DFT-PBEsol gives MgSe₂O₅ in C2/c (+1.2% uniaxial deformation along [001]) a lattice constant a of 7.936 Å, a lattice constant b of 10.64 Å, a lattice constant c of 5.641 Å, a density of 4.084 g/cm³, a mean distance to the nearest neighbour of 1.757 Å and a shortest distance from Mg to its first shell of neighbours of 2.077 Å.
HSE06@PBE predicts that tetragonal LaOF in P4/nmm (-1.2% uniaxial strain along [110]) has a calculated smallest direct gap of 7.221 eV.